DFT results

RuSi in Cmcm by optB88-vdW → E_form 0.0 eV/atom; vs experiment: RuSi (phase not stated): formation enthalpy = -67 kJ/mol (298 K)
Bi2SnSe5 in P1 by optB88-vdW (remark: doubtful: it includes the strain energy of another functional's geometry) → E_form -0.2 eV/atom
BaMg2Zn2 in C2/m by BEEF-vdW → E_form -0.1 eV/atom
Ta2NbCN2 in Cm by r2SCAN → E_form -1.0 eV/atom
LuGeTe in P4/nmm by PET-MAD-S 1.6 (machine-learned potential) → E_form -1.0 eV/atom
La4GaPS2 in P2/m by HSE06 → E_form -1.8 eV/atom
ilmenite-type CaPbO3 in R-3 by LDA → E_form -2.1 eV/atom
CuAu2AgIn in P3m1 by PET-OMat-S (machine-learned potential) → E_form 0.0 eV/atom
CdHg4Se3Te2 in Imm2 by PET-OMat-S (machine-learned potential) → E_form -0.2 eV/atom
CaPdGa2Pb in I4mm by r2SCAN → E_form -0.5 eV/atom
Mg2TiGeO6 in C2/m by r2SCAN+D3(BJ)-ATM (remark: doubtful: it includes the strain energy of another functional's geometry) → E_form -2.7 eV/atom
Y4As3Sb in Cmmm by PET-OMat-S (machine-learned potential) → E_form -1.4 eV/atom